First-principles data

AuPt3ZrLu (Cm) by SevenNet-l3i5 (machine-learned potential) (remark: doubtful: the cell and its end members may not have kept one structure) → energy of mixing from LuZrAu4 and LuZrPt4 in the C2/m structure -35.35 meV/atom
LuZrPt2Au2 (Cm) by SevenNet-l3i5 (machine-learned potential) (remark: doubtful: the cell and its end members may not have kept one structure) → energy of mixing from LuZrAu4 and LuZrPt4 in the C2/m structure -65.56 meV/atom